Computed values

*CH2NC(CH3)NC + *O → *CHNC(CH3)NC + *OH on Ru(0001) was studied in optB88-vdW//rev-vdW-DF2 (remark: not checked against measurements), where its reaction energy E_rxn, non-interacting separate adsorbates equals 0.44 eV.
Mo(CH3)F5* → MoF5* + CH3* on Mo(321) was studied in RPBE//rev-vdW-DF2 (remark: this method puts whole depositions too far uphill), where its reaction energy E_rxn, non-interacting separate adsorbates equals -1.83 eV.